According to ωB97X-D3(BJ), gaseous VO(NH2)3⁻ (doublet, anion of: triamidooxovanadium) has a lowest Hirshfeld spin population (N$_α$ − N$_β$) of one amido ligand of 0.01 and a highest net Hirshfeld spin carried by any one amido (NH2) ligand of 0.03.